Simulation summary

Formula & Symmetry & Case & Functional & Remark & Result \\
\hline
Hf4ZrFe5 & P4/mmm & - & MACE-MPA-0 (machine-learned potential) & without LO-TO splitting & top optical phonon 244 cm⁻¹ \\
monoclinic Mg$_{2}$La$_{3}$In & C2/m, no. 12 & Ge atom occupying an In lattice site, site fraction 1/4 & hybrid DFT (HSE06) & - & substitution energy -0.38 eV \\
trigonal NbMoSeTe$_{3}$ & P3m1, no. 156 & neutral Mo-on-Se antisite defect, simulation box of 24 atoms & DFT (r2SCAN) & - & density of states within about 0.4 eV of the Fermi level 0.220 states/eV per atom; net spin moment of the cell 0.000 μB; largest spin moment on one atom 0.000 μB \\
monoclinic TiAgIn & C2/m, no. 12 & (100) surface plane, 14.3 Å thick film & DFT (PBEsol) & - & surface energy 1.35 J/m² \\